First-principles data

Within HSE06, Sr_{Si} in β-trisilicon tetranitride [P6_3/m] (charge state -2, Sr relaxed off-center, resembling an interstitial–vacancy pair) (remark: its small supercell probably lowers the symmetry) is found to have a distance from Sr to N (the 5th nearest N among the neighbors of Sr and of its starting site) of 4.06 Å and a stretching force constant between Sr and N (the 5th nearest N among the neighbors of Sr and of its starting site) of -0.4 eV/Å².